compound, space group, method, result, observed
mixed-valence perovskite AuCsI3, -, HSE06, calculated band gap 0.77 eV, "band gap 1.31 eV (mixed-valence double perovskite, direct)"
CrFeO5Y, P2_1/c, r²SCAN+U, electron mass (at 2° from [101]) 2.0 m_e; electron mass (along b) 3.5 m_e; electron mass (at 24° from [10−1]) 6.6 m_e, -
Li2ZnMn3O8, P213, r²SCAN+U, bulk modulus 142 GPa, -
B2BaCa2Pt7, R-3m, r2SCAN, resistivity times mean free path along worst axis 34.6 ×10⁻¹⁶ Ω m², -
ordered InSe0.25S0.75, Pmn2_1, r²SCAN+SOC, valence spin splitting 4 meV; valence spin splitting coefficient α 0.09 eV Å; conduction spin splitting 0.00 meV, -
cubic perovskite KMnF3, Pm-3m, r²SCAN+U, distance to the next valence band of its spin 0.00 eV, -
AlCY3, Pm-3m, r2SCAN, bulk modulus 84 GPa, -
ordered CdSiAs1.5P0.5, C2, r2SCAN, nearest neighbours (Si–P) 2.27 Å; nearest neighbours (Si–As) 2.36 Å; nearest neighbours (Cd–P) 2.57 Å, -
C13H13ClN4O, P-1, r²SCAN+rVV10, bulk over shear modulus 1.94; longitudinal sound speed 3.77 km/s; transverse sound speed 2.09 km/s; mean sound speed 2.32 km/s; Debye temperature 327 K; minimum lattice thermal conductivity 0.99 W/(m K), -
CuGa2Pt6, P4_2/mnm, r2SCAN, volume 14.6 Å³/atom, -
S8TaTi3, R-3m, r²SCAN+rVV10, permittivity at 633 nm (ε1) 5.4; permittivity at 633 nm (ε2) 17, -
GePb2S4, P2_1/c, r²SCAN+rVV10, gap slope with pressure -113 meV/GPa; calculated gap slope with log volume 2.86 eV; calculated least direct gap slope with log volume 2.46 eV; hydrostatic bulk modulus 25.4 GPa, -